Relaxed structures from a DFT study of these cases:
- tricarbonyl(cycloheptatriene)molybdenum adsorbed on amorphous WO3 with 4.1 OH per nm² (a model of tungsten's native oxide)
- the reaction O-H* + Mo(cht)(CO)3 → O-Mo(CO)3(cht·H)* (Mo(cht)(CO)3 = tricarbonyl(cycloheptatriene)molybdenum) on amorphous WO3 with 4.1 OH per nm² (a model of tungsten's native oxide)
- the reaction Mo(cht)(CO)3 → Mo(cht)(CO)2* + CO (Mo(cht)(CO)3 = tricarbonyl(cycloheptatriene)molybdenum) on amorphous WO3 with 4.1 OH per nm² (a model of tungsten's native oxide)
- the reaction Mo(cht)(CO)3 → C10H7MoO3* + H* (by C-H scission; Mo(cht)(CO)3 = tricarbonyl(cycloheptatriene)molybdenum) on amorphous WO3 with 4.1 OH per nm² (a model of tungsten's native oxide)

They can include metastable forms and reference structures, such as a clean host or a free molecule. Learned potentials proposed many of the starting structures, and made any amorphous part.

A slab (C10H14MoO78W24), relaxed in r2SCAN+rVV10 with the first 41 atoms held:
127
Lattice="13 0 0 -6.5 11.2583 0 0 0 32.5" pbc="T T F"
O 9.265 6.312 6
O 4.03 7.802 6.834
O 5.082 1.396 6.901
O 6.802 7.093 6.996
W 8.525 6.497 7.505
O 9.619 2.319 7.848
W 5.19 7.299 7.954
O -4.59 11.031 8.09
O 8.461 4.839 8.161
O -3.351 7.589 8.39
W 5.209 1.922 8.495
O -0.436 8.037 8.542
O 4.078 3.421 8.591
O 6.772 2.964 8.651
O 0 2.267 8.779
O 4.562 5.848 8.786
O 1.914 5.646 9.039
W 8.707 3.062 9.056
O 5.324 8.605 9.173
O 6.236 0.538 9.312
O -2.498 9.728 9.434
O 3.776 1.086 9.534
O 7.17 6.813 9.628
W -1.751 8.041 9.59
W 3.144 4.679 9.686
W -3.952 10.958 9.659
O -5.116 9.355 10.006
O -2.032 6.262 10.066
O 8.383 1.628 10.191
O 9.856 3.882 10.182
O 2.038 3.284 10.321
W 0.402 2.379 10.408
O 1.269 0.734 10.642
W 6.707 8.163 10.662
O -0.513 4.042 10.75
W 7.045 0.512 11.014
O 11.819 1.503 11.228
O 2.555 7.682 11.188
O 1.342 10.29 11.179
O 3.686 5.254 11.292
O -0.996 8.367 11.286
O 5.684 9.838 11.309
W -1.928 4.94 11.447
O 5.267 7.306 11.639
O 5.384 0.16 11.752
O -3.493 10.384 11.779
O 9.242 5.719 12.02
O 7.747 7.88 12.195
W 5.126 11.237 12.221
O -0.998 6.108 12.429
W 3.574 7.046 12.378
O 7.258 1.662 12.517
O 3.249 1.678 12.591
O 3.468 10.981 12.713
O 0.566 2.721 12.846
O 10.653 3.735 12.78
W 3.883 0.144 12.945
W -0.699 8.186 13.174
O -2.704 7.703 13.347
O 1.023 8.795 13.283
W 8.769 6.812 13.351
O 2.319 6.061 13.508
O 3.594 8.465 13.565
O -1.377 9.693 13.724
O 6.127 11.194 13.671
O 7.259 5.879 14.031
O 4.629 5.832 14.065
O 5.297 0.947 14.227
W 6.795 1.908 14.332
O 6.094 3.505 14.338
O 8.658 2.905 14.37
O 2.565 3.561 14.434
W 2.366 9.799 14.39
O 7.941 0.053 14.451
W 0.714 3.203 14.513
O -3.732 10.936 14.513
O 9.703 5.46 14.618
O 11.028 1.815 14.656
W 10.187 3.722 14.688
O -0.798 4.212 14.739
H -0.766 6.231 14.74
O -0.499 7.168 14.738
O 8.24 8.203 14.838
W 3.045 5.291 15.09
O 3.96 10.491 15.326
W 6.074 5.493 15.408
O 0.49 1.738 15.492
W 11.766 0.483 15.647
W -4.658 9.812 15.603
O 1.788 9.002 15.796
O 1.307 4.689 15.986
O 4.413 4.669 16.146
O 2.805 6.761 16.141
H 2.226 7.577 16.124
O 6.694 10.449 16.114
O 7.067 1.856 16.215
O 6.043 6.986 16.222
H 0.735 5.324 16.439
O 10.271 3.542 16.537
H 7.192 3.555 16.638
O 7.115 4.538 16.606
H 7.502 1.137 16.705
H 10.609 2.783 17.049
O -3.755 9.624 17.024
O 11.375 1.042 17.223
H 5.256 8.861 17.771
O 1.822 11.198 17.77
H 4.465 6.698 18.096
O 0.522 7.098 18.082
C 2.142 10.294 18.429
C 1.297 7.736 18.661
C 4.899 8.644 18.771
C 4.429 7.339 18.967
H 4.969 10.726 19.226
Mo 2.676 8.805 19.572
C 4.824 9.751 19.681
H 3.246 5.864 19.953
C 3.777 6.794 20.123
C 1.364 9.418 20.924
C 4.449 9.709 21.009
C 3.633 7.397 21.355
H 4.302 10.662 21.503
O 0.644 9.767 21.752
H 5.577 8.123 21.946
C 4.542 8.481 21.881
H 2.973 6.909 22.063
H 4.228 8.742 22.89

A slab (C10H14MoO78W24), relaxed in r2SCAN+rVV10 with the first 41 atoms held:
127
Lattice="13 0 0 -6.5 11.2583 0 0 0 32.5" pbc="T T F"
O 9.265 6.312 6
O 4.03 7.802 6.834
O 5.082 1.396 6.901
O 6.802 7.093 6.996
W 8.525 6.497 7.505
O 9.619 2.319 7.848
W 5.19 7.299 7.954
O -4.59 11.031 8.09
O 8.461 4.839 8.161
O -3.351 7.589 8.39
W 5.209 1.922 8.495
O -0.436 8.037 8.542
O 4.078 3.421 8.591
O 6.772 2.964 8.651
O 0 2.267 8.779
O 4.562 5.848 8.786
O 1.914 5.646 9.039
W 8.707 3.062 9.056
O 5.324 8.605 9.173
O 6.236 0.538 9.312
O -2.498 9.728 9.434
O 3.776 1.086 9.534
O 7.17 6.813 9.628
W -1.751 8.041 9.59
W 3.144 4.679 9.686
W -3.952 10.958 9.659
O -5.116 9.355 10.006
O -2.032 6.262 10.066
O 8.383 1.628 10.191
O 9.856 3.882 10.182
O 2.038 3.284 10.321
W 0.402 2.379 10.408
O 1.269 0.734 10.642
W 6.707 8.163 10.662
O -0.513 4.042 10.75
W 7.045 0.512 11.014
O 11.819 1.503 11.228
O 2.555 7.682 11.188
O 1.342 10.29 11.179
O 3.686 5.254 11.292
O -0.996 8.367 11.286
O 5.689 9.83 11.321
W -1.935 4.931 11.452
O 5.276 7.292 11.638
O 5.375 0.184 11.746
O -3.501 10.405 11.783
O 9.237 5.732 12.032
O 7.745 7.884 12.199
W 5.127 11.235 12.226
O -1.01 6.107 12.436
W 3.58 7.041 12.367
O 7.261 1.654 12.512
O 3.255 1.697 12.628
O 3.477 10.963 12.725
O 0.653 2.821 12.848
O 10.621 3.737 12.775
W 3.886 0.153 12.95
W -0.713 8.168 13.171
W 8.746 6.81 13.363
O -2.715 7.698 13.411
O 1.003 8.67 13.363
O 2.387 6 13.478
O 3.586 8.448 13.572
O -1.372 9.701 13.666
O 6.127 11.218 13.673
O 4.671 5.854 14.12
O 7.273 5.869 14.068
O 5.315 0.94 14.238
W 6.801 1.917 14.331
O 6.085 3.506 14.325
O 8.626 2.908 14.364
O 1.426 11.238 14.426
W 0.735 3.251 14.528
W 2.409 9.775 14.455
O -3.715 10.931 14.525
O 9.718 5.47 14.649
O 10.953 1.78 14.667
O 2.616 3.499 14.709
W 10.167 3.713 14.709
O -0.886 4.086 14.757
O -0.588 7.132 14.801
O 8.201 8.22 14.836
H -1.354 6.543 14.904
W 3.109 5.304 15.112
O 3.97 10.472 15.346
H 0.504 5.777 15.427
O 0.44 1.783 15.491
W 6.112 5.459 15.484
O 1.13 5.031 15.554
W -4.663 9.821 15.609
W 11.764 0.51 15.668
O 1.827 8.974 15.864
O 6.709 10.49 16.12
O 7.109 1.812 16.206
O 4.461 4.655 16.193
O 2.899 6.735 16.227
H 2.357 7.577 16.187
O 6.124 6.937 16.314
O 10.195 3.525 16.556
O 7.183 4.477 16.628
H 6.901 0.996 16.699
H 7.254 3.495 16.664
H -2.231 7.219 16.92
O -3.758 9.592 17.027
H 10.533 2.77 17.076
H 0.128 7.238 17.069
O 11.35 1.073 17.229
O -0.397 10.761 17.252
C -1.814 7.007 17.898
C -0.384 6.917 17.968
C -0.603 9.94 18.054
H -3.756 7.26 18.686
H 1.454 6.783 18.981
C -2.73 7.042 18.958
C 0.383 6.658 19.087
Mo -1.039 8.623 19.413
H -0.449 4.907 20.04
C -2.287 10.028 20.033
C -0.121 5.92 20.304
O -3.007 10.877 20.332
C -2.447 6.98 20.364
C 0.407 9.341 20.567
H 0.698 5.815 21.015
C -1.239 6.692 20.961
H -3.254 7.317 21.006
O 1.266 9.705 21.241
H -1.176 6.848 22.031

A slab (C10H14MoO78W24), relaxed in r2SCAN+rVV10 with the first 41 atoms held:
127
Lattice="13 0 0 -6.5 11.2583 0 0 0 32.5" pbc="T T F"
O 9.265 6.312 6
O 4.03 7.802 6.834
O 5.082 1.396 6.901
O 6.802 7.093 6.996
W 8.525 6.497 7.505
O 9.619 2.319 7.848
W 5.19 7.299 7.954
O -4.59 11.031 8.09
O 8.461 4.839 8.161
O -3.351 7.589 8.39
W 5.209 1.922 8.495
O -0.436 8.037 8.542
O 4.078 3.421 8.591
O 6.772 2.964 8.651
O 0 2.267 8.779
O 4.562 5.848 8.786
O 1.914 5.646 9.039
W 8.707 3.062 9.056
O 5.324 8.605 9.173
O 6.236 0.538 9.312
O -2.498 9.728 9.434
O 3.776 1.086 9.534
O 7.17 6.813 9.628
W -1.751 8.041 9.59
W 3.144 4.679 9.686
W -3.952 10.958 9.659
O -5.116 9.355 10.006
O -2.032 6.262 10.066
O 8.383 1.628 10.191
O 9.856 3.882 10.182
O 2.038 3.284 10.321
W 0.402 2.379 10.408
O 1.269 0.734 10.642
W 6.707 8.163 10.662
O -0.513 4.042 10.75
W 7.045 0.512 11.014
O 11.819 1.503 11.228
O 2.555 7.682 11.188
O 1.342 10.29 11.179
O 3.686 5.254 11.292
O -0.996 8.367 11.286
O 5.688 9.831 11.321
W -1.932 4.938 11.454
O 5.268 7.297 11.641
O 5.373 0.192 11.743
O -3.503 10.4 11.772
O 9.239 5.725 11.993
O 7.741 7.865 12.187
W 5.124 11.235 12.225
O -0.999 6.108 12.44
W 3.577 7.037 12.367
O 7.25 1.659 12.531
O 3.238 1.69 12.648
O 3.473 10.963 12.723
O 10.634 3.75 12.793
W 3.878 0.143 12.947
O 0.64 2.867 12.891
W -0.721 8.162 13.177
W 8.753 6.776 13.353
O -2.719 7.69 13.388
O 0.994 8.675 13.378
O 2.382 5.979 13.454
O 3.564 8.437 13.589
O -1.386 9.699 13.65
O 6.124 11.228 13.67
O 7.242 5.844 14.02
O 4.659 5.829 14.098
O 5.294 0.908 14.249
W 6.79 1.871 14.345
O 7.947 0.01 14.448
O 8.615 2.885 14.408
O 6.068 3.455 14.41
W 2.407 9.772 14.468
O -3.717 10.896 14.515
W 0.718 3.27 14.574
O 9.681 5.465 14.592
O 10.929 1.773 14.72
W 10.154 3.697 14.716
O 2.6 3.498 14.788
O -0.915 4.072 14.832
O -0.603 7.167 14.833
O 8.196 8.171 14.813
H -1.414 6.672 15.032
W 3.093 5.32 15.111
O 3.974 10.448 15.34
H 0.481 5.839 15.384
O 0.427 1.776 15.507
O 1.109 5.09 15.519
W 6.107 5.483 15.464
W -4.647 9.763 15.595
W 11.775 0.488 15.679
O 1.794 9.023 15.887
O 6.739 10.456 16.1
O 7.082 1.783 16.249
O 4.459 4.712 16.21
O 2.899 6.793 16.151
H 2.289 7.573 16.242
O 6.121 6.979 16.259
H 7.612 1.077 16.633
H 7.307 3.551 16.638
O 10.142 3.611 16.565
O 7.19 4.525 16.625
H 2.492 1.363 16.656
O -3.73 9.529 17.005
H 4.421 2.581 17.103
H -2.1 3.689 17.174
O 11.42 0.939 17.277
C 2.779 1.399 17.7
C 3.939 2.137 17.965
O -0.505 3.98 17.972
H 0.883 0.559 18.225
C 0.49 3.591 18.447
C 1.851 0.829 18.632
O 2.905 6.097 19.011
C 2.663 4.973 19.08
C 4.475 2.506 19.244
H 5.19 3.323 19.219
Mo 2.171 3.061 19.262
C 2.015 0.745 20
H -2.536 11.143 20.33
C 4.075 2.036 20.476
H 1.153 0.427 20.573
C 3.358 0.725 20.689
C 1.372 3.474 21.025
H 4.484 2.534 21.347
H 3.204 0.579 21.757
O 0.917 3.659 22.066

A slab (C10H14MoO78W24), relaxed in r2SCAN+rVV10 with the first 41 atoms held:
127
Lattice="13 0 0 -6.5 11.2583 0 0 0 32.5" pbc="T T F"
O 9.265 6.312 6
O 4.03 7.802 6.834
O 5.082 1.396 6.901
O 6.802 7.093 6.996
W 8.525 6.497 7.505
O 9.619 2.319 7.848
W 5.19 7.299 7.954
O -4.59 11.031 8.09
O 8.461 4.839 8.161
O -3.351 7.589 8.39
W 5.209 1.922 8.495
O -0.436 8.037 8.542
O 4.078 3.421 8.591
O 6.772 2.964 8.651
O 0 2.267 8.779
O 4.562 5.848 8.786
O 1.914 5.646 9.039
W 8.707 3.062 9.056
O 5.324 8.605 9.173
O 6.236 0.538 9.312
O -2.498 9.728 9.434
O 3.776 1.086 9.534
O 7.17 6.813 9.628
W -1.751 8.041 9.59
W 3.144 4.679 9.686
W -3.952 10.958 9.659
O -5.116 9.355 10.006
O -2.032 6.262 10.066
O 8.383 1.628 10.191
O 9.856 3.882 10.182
O 2.038 3.284 10.321
W 0.402 2.379 10.408
O 1.269 0.734 10.642
W 6.707 8.163 10.662
O -0.513 4.042 10.75
W 7.045 0.512 11.014
O 11.819 1.503 11.228
O 2.555 7.682 11.188
O 1.342 10.29 11.179
O 3.686 5.254 11.292
O -0.996 8.367 11.286
O 5.675 9.836 11.3
W -1.93 4.938 11.443
O 5.268 7.304 11.639
O 5.389 0.155 11.76
O -3.489 10.378 11.783
O 9.237 5.718 12.025
O 7.746 7.88 12.199
W 5.123 11.236 12.216
O -0.998 6.108 12.419
W 3.574 7.051 12.381
O 7.267 1.661 12.514
O 3.252 1.672 12.582
O 3.464 10.988 12.718
O 0.574 2.687 12.801
O 10.642 3.734 12.777
W 3.886 0.141 12.946
W -0.691 8.192 13.165
O 1.027 8.798 13.287
W 8.77 6.812 13.355
O -2.702 7.704 13.351
O 2.317 6.093 13.531
O 3.606 8.482 13.553
O -1.37 9.69 13.741
O 6.131 11.182 13.657
O 4.622 5.863 14.096
O 7.268 5.898 14.068
O 5.304 0.965 14.224
W 6.8 1.923 14.332
O 6.12 3.527 14.304
O 2.568 3.588 14.338
O 7.927 0.039 14.446
O 8.675 2.895 14.428
W 2.384 9.811 14.391
W 0.735 3.181 14.467
O -3.722 10.942 14.518
O 11.073 1.84 14.633
O 9.721 5.459 14.621
W 10.212 3.721 14.689
O -0.747 4.231 14.691
H -0.673 6.18 14.661
O -0.481 7.137 14.704
O 8.257 8.211 14.855
W 3.034 5.285 15.101
O 3.963 10.53 15.315
W 6.066 5.496 15.435
O 0.529 1.718 15.457
W 11.791 0.5 15.643
W -4.652 9.824 15.609
O 1.841 9.001 15.811
O 1.36 4.556 16.027
O 4.406 4.635 16.129
H 2.274 7.602 16.112
O 6.699 10.458 16.108
O 7.036 1.832 16.22
O 2.736 6.712 16.198
O 6.045 6.973 16.27
O 10.362 3.577 16.536
O 7.095 4.52 16.629
H 0.78 5.124 16.557
H -2.173 7.19 16.562
H 6.924 1.005 16.721
H 7.147 3.538 16.679
H 0.161 7.175 16.853
H 10.677 2.799 17.04
O -3.751 9.636 17.034
O 11.394 1.094 17.2
O -0.259 10.69 17.438
C -1.824 6.884 17.541
C -0.4 6.757 17.68
C -0.537 9.775 18.101
H -3.8 7.095 18.251
C -2.793 6.83 18.55
C 0.3 6.349 18.804
H 1.378 6.467 18.776
Mo -1.09 8.309 19.263
H -0.641 4.533 19.502
C -0.292 5.495 19.898
C -2.587 6.618 19.955
C -2.337 9.669 19.977
O -3.054 10.493 20.342
H 0.481 5.275 20.633
C -1.42 6.232 20.579
H -3.42 6.907 20.587
C 0.298 8.852 20.573
O 1.122 9.113 21.333
H -1.41 6.271 21.661

A slab (C10H14MoO78W24), relaxed in r2SCAN+rVV10 with the first 41 atoms held:
127
Lattice="13 0 0 -6.5 11.2583 0 0 0 32.5" pbc="T T F"
O 9.265 6.312 6
O 4.03 7.802 6.834
O 5.082 1.396 6.901
O 6.802 7.093 6.996
W 8.525 6.497 7.505
O 9.619 2.319 7.848
W 5.19 7.299 7.954
O -4.59 11.031 8.09
O 8.461 4.839 8.161
O -3.351 7.589 8.39
W 5.209 1.922 8.495
O -0.436 8.037 8.542
O 4.078 3.421 8.591
O 6.772 2.964 8.651
O 0 2.267 8.779
O 4.562 5.848 8.786
O 1.914 5.646 9.039
W 8.707 3.062 9.056
O 5.324 8.605 9.173
O 6.236 0.538 9.312
O -2.498 9.728 9.434
O 3.776 1.086 9.534
O 7.17 6.813 9.628
W -1.751 8.041 9.59
W 3.144 4.679 9.686
W -3.952 10.958 9.659
O -5.116 9.355 10.006
O -2.032 6.262 10.066
O 8.383 1.628 10.191
O 9.856 3.882 10.182
O 2.038 3.284 10.321
W 0.402 2.379 10.408
O 1.269 0.734 10.642
W 6.707 8.163 10.662
O -0.513 4.042 10.75
W 7.045 0.512 11.014
O 11.819 1.503 11.228
O 2.555 7.682 11.188
O 1.342 10.29 11.179
O 3.686 5.254 11.292
O -0.996 8.367 11.286
O 5.683 9.824 11.325
W -1.933 4.936 11.46
O 5.271 7.288 11.636
O 5.371 0.192 11.743
O -3.502 10.404 11.771
O 9.236 5.717 12.003
O 7.735 7.862 12.197
W 5.112 11.232 12.222
O -0.999 6.112 12.435
W 3.581 7.041 12.365
O 7.25 1.652 12.53
O 3.23 1.694 12.648
O 3.46 10.967 12.727
O 10.659 3.757 12.81
W 3.874 0.15 12.949
O 0.62 2.916 12.962
W -0.718 8.175 13.163
W 8.757 6.776 13.361
O -2.72 7.697 13.369
O 0.993 8.679 13.368
O 2.401 5.985 13.461
O 3.572 8.444 13.582
O -1.385 9.702 13.664
O 6.103 11.236 13.666
O 7.25 5.852 14.047
O 4.667 5.842 14.12
O 5.29 0.911 14.246
W 6.789 1.869 14.343
O 8.616 2.876 14.365
O 6.074 3.457 14.399
O 7.941 0 14.459
W 2.425 9.779 14.471
O -3.728 10.899 14.51
W 0.707 3.27 14.65
O 9.703 5.465 14.588
W 10.145 3.677 14.732
O 10.912 1.778 14.767
H -1.365 6.52 14.846
O -0.61 7.13 14.799
O 2.586 3.497 14.852
O -0.939 4.059 14.934
O 8.243 8.167 14.858
W 3.1 5.321 15.122
H 0.488 5.903 15.273
O 3.97 10.45 15.343
O 0.418 1.729 15.514
O 1.101 5.147 15.456
W 6.107 5.467 15.483
W -4.646 9.78 15.611
W 11.784 0.493 15.716
O 1.805 8.981 15.868
O 6.712 10.42 16.09
O 7.108 1.794 16.239
O 4.461 4.689 16.212
O 2.916 6.757 16.233
H 2.331 7.566 16.207
O 6.144 6.947 16.309
H 7.685 1.128 16.627
H 7.284 3.512 16.646
O 9.996 3.618 16.578
O 7.189 4.492 16.632
H -2.339 6.421 16.569
O -3.739 9.6 17.037
O 11.388 0.911 17.308
H 10.571 3.959 17.298
H -0.499 7.697 17.372
C -2.428 6.797 17.58
O 0.285 3.596 17.724
H 8.738 5.781 17.756
C -1.28 7.479 18.092
C -0.466 4.312 18.251
C -3.571 6.441 18.268
Mo -1.581 5.487 19.342
H -4.262 8.213 19.265
C -0.996 7.784 19.429
C -4.077 7.157 19.495
H -0.014 8.197 19.624
C 10.235 3.971 19.818
H 7.975 6.714 19.793
O 9.498 3.128 20.085
C -3.087 7.016 20.622
C -1.793 7.486 20.586
C -0.276 4.895 20.709
O 0.503 4.527 21.471
H -1.261 7.54 21.53
H -3.465 6.706 21.589

A slab (C10H14MoO78W24), relaxed in r2SCAN+rVV10 with the first 41 atoms held:
127
Lattice="13 0 0 -6.5 11.2583 0 0 0 32.5" pbc="T T F"
O 9.265 6.312 6
O 4.03 7.802 6.834
O 5.082 1.396 6.901
O 6.802 7.093 6.996
W 8.525 6.497 7.505
O 9.619 2.319 7.848
W 5.19 7.299 7.954
O -4.59 11.031 8.09
O 8.461 4.839 8.161
O -3.351 7.589 8.39
W 5.209 1.922 8.495
O -0.436 8.037 8.542
O 4.078 3.421 8.591
O 6.772 2.964 8.651
O 0 2.267 8.779
O 4.562 5.848 8.786
O 1.914 5.646 9.039
W 8.707 3.062 9.056
O 5.324 8.605 9.173
O 6.236 0.538 9.312
O -2.498 9.728 9.434
O 3.776 1.086 9.534
O 7.17 6.813 9.628
W -1.751 8.041 9.59
W 3.144 4.679 9.686
W -3.952 10.958 9.659
O -5.116 9.355 10.006
O -2.032 6.262 10.066
O 8.383 1.628 10.191
O 9.856 3.882 10.182
O 2.038 3.284 10.321
W 0.402 2.379 10.408
O 1.269 0.734 10.642
W 6.707 8.163 10.662
O -0.513 4.042 10.75
W 7.045 0.512 11.014
O 11.819 1.503 11.228
O 2.555 7.682 11.188
O 1.342 10.29 11.179
O 3.686 5.254 11.292
O -0.996 8.367 11.286
O 5.697 9.836 11.322
W -1.93 4.935 11.451
O 5.273 7.299 11.644
O 5.378 0.182 11.75
O -3.501 10.408 11.786
O 9.243 5.725 12.027
O 7.757 7.868 12.179
W 5.141 11.238 12.233
O -1.004 6.112 12.441
W 3.578 7.037 12.366
O 7.245 1.676 12.506
O 3.259 1.691 12.665
O 3.489 10.958 12.724
O 10.643 3.739 12.777
O 0.639 2.834 12.86
W 3.89 0.141 12.964
W -0.716 8.152 13.18
W 8.738 6.793 13.363
O -2.719 7.678 13.445
O 0.997 8.67 13.37
O 2.369 6 13.463
O 3.575 8.442 13.582
O -1.383 9.689 13.656
O 6.143 11.211 13.681
O 7.254 5.852 14.042
O 4.657 5.845 14.098
O 5.328 0.909 14.256
W 6.818 1.898 14.321
O 8.635 2.894 14.307
O 7.954 0.006 14.417
O 6.07 3.47 14.376
W 0.721 3.261 14.541
W 2.414 9.774 14.454
O -3.697 10.903 14.545
O 9.687 5.453 14.648
O 10.959 1.768 14.661
O 2.603 3.511 14.72
W 10.16 3.706 14.702
O -0.901 4.083 14.789
O -0.574 7.164 14.84
O 8.131 8.225 14.772
W 3.094 5.322 15.103
H -1.39 6.683 15.052
O 3.977 10.465 15.345
H 0.489 5.801 15.434
O 0.444 1.787 15.5
W 6.1 5.47 15.477
O 1.117 5.052 15.558
W -4.68 9.789 15.599
W 11.771 0.506 15.671
O 1.808 9.02 15.874
O 6.717 10.496 16.143
O 7.162 1.826 16.203
O 4.444 4.674 16.187
O 2.892 6.768 16.193
H 2.302 7.57 16.222
H 3.828 2.131 16.305
O 6.106 6.965 16.272
O 10.135 3.489 16.543
O 7.19 4.512 16.613
H 5.189 0.28 16.726
H 7.744 1.218 16.67
H 7.289 3.532 16.651
O -3.783 9.461 17
H 10.495 2.772 17.099
O 11.343 1.069 17.228
C 3.669 1.638 17.257
C 4.493 0.533 17.517
H 2.461 3.287 17.877
C 2.76 2.282 18.163
C -1.882 11.035 18.726
H -0.998 10.41 18.791
O 5.324 5.128 19.04
O 7.91 1.82 19.084
C 5.119 3.996 19.098
H -4.716 11.007 19.149
C 6.758 1.888 19.217
Mo 4.811 2.046 19.293
C 2.344 1.823 19.396
C 2.39 0.375 19.816
C -2.681 11.144 19.845
H 1.765 2.507 20.004
H -2.353 10.615 20.731
H 1.966 0.284 20.815
C 4.876 2.296 21.258
O 4.876 2.394 22.404

A slab (C10H14MoO78W24), relaxed in r2SCAN+rVV10 with the first 41 atoms held:
127
Lattice="13 0 0 -6.5 11.2583 0 0 0 32.5" pbc="T T F"
O 9.265 6.312 6
O 4.03 7.802 6.834
O 5.082 1.396 6.901
O 6.802 7.093 6.996
W 8.525 6.497 7.505
O 9.619 2.319 7.848
W 5.19 7.299 7.954
O -4.59 11.031 8.09
O 8.461 4.839 8.161
O -3.351 7.589 8.39
W 5.209 1.922 8.495
O -0.436 8.037 8.542
O 4.078 3.421 8.591
O 6.772 2.964 8.651
O 0 2.267 8.779
O 4.562 5.848 8.786
O 1.914 5.646 9.039
W 8.707 3.062 9.056
O 5.324 8.605 9.173
O 6.236 0.538 9.312
O -2.498 9.728 9.434
O 3.776 1.086 9.534
O 7.17 6.813 9.628
W -1.751 8.041 9.59
W 3.144 4.679 9.686
W -3.952 10.958 9.659
O -5.116 9.355 10.006
O -2.032 6.262 10.066
O 8.383 1.628 10.191
O 9.856 3.882 10.182
O 2.038 3.284 10.321
W 0.402 2.379 10.408
O 1.269 0.734 10.642
W 6.707 8.163 10.662
O -0.513 4.042 10.75
W 7.045 0.512 11.014
O 11.819 1.503 11.228
O 2.555 7.682 11.188
O 1.342 10.29 11.179
O 3.686 5.254 11.292
O -0.996 8.367 11.286
O 5.679 9.821 11.336
W -1.939 4.917 11.485
O 5.267 7.285 11.635
O 5.376 0.203 11.742
O -3.495 10.402 11.773
O 9.225 5.743 11.998
O 7.724 7.881 12.21
W 5.09 11.236 12.209
O -1 6.115 12.441
W 3.583 7.04 12.362
O 7.271 1.663 12.525
O 3.226 1.696 12.635
O 3.437 10.977 12.715
O 10.623 3.783 12.826
W 3.876 0.156 12.945
O 0.617 2.871 12.904
W -0.715 8.169 13.154
W 8.772 6.789 13.364
O -2.707 7.711 13.366
O 1.007 8.686 13.357
O 2.381 5.992 13.472
O 3.576 8.445 13.577
O 12.561 0.023 13.668
O -1.371 9.705 13.654
O 7.232 5.879 14.031
O 4.648 5.854 14.11
O 5.301 0.927 14.216
W 6.795 1.898 14.321
O 6.062 3.478 14.359
W 2.389 9.766 14.445
O 7.927 0.002 14.462
O 8.602 2.893 14.465
O -3.716 10.918 14.513
W 0.7 3.253 14.587
O 9.68 5.502 14.608
O 2.578 3.491 14.797
O -0.574 7.143 14.795
O 10.876 1.807 14.855
W 10.129 3.719 14.869
O -0.933 4.051 14.889
H -1.377 6.614 14.929
O -4.715 8.171 14.9
W 3.078 5.311 15.112
H 0.477 5.858 15.303
O 3.958 10.449 15.326
W 6.093 5.478 15.441
O 0.408 1.745 15.5
O 1.085 5.099 15.495
W -4.637 9.802 15.615
W 11.757 0.471 15.699
O 1.809 8.987 15.867
O 6.699 10.409 16.034
O 7.007 1.758 16.244
O 4.447 4.677 16.186
O 2.884 6.736 16.241
H 2.303 7.547 16.203
O 6.132 6.931 16.319
H 7.398 0.95 16.593
H 7.244 3.492 16.556
O 7.176 4.471 16.578
O 10.074 3.778 16.654
O -2.51 7.277 16.891
O -3.787 9.706 17.084
O 11.441 0.828 17.335
C -2.395 6.284 17.439
H 8.857 2.221 17.908
O 0.57 3.341 17.912
C -0.471 3.802 18.036
Mo -2.226 4.617 18.55
H 7.729 5.458 18.619
H 6.894 3.282 18.818
C 8.784 2.285 18.996
C 8.325 4.797 19.236
H 8.407 1.307 19.326
H 10.808 1.603 19.351
C 7.813 3.384 19.394
C -0.897 5.811 19.359
C 10.158 2.446 19.556
O -0.084 6.518 19.759
C 9.194 5.385 20.129
H 9.206 6.465 20.239
H 7.547 3.249 20.448
C 10.633 3.317 20.523
C 10.242 4.67 20.781
H -1.426 3.042 20.991
H -2.173 5.202 21.52
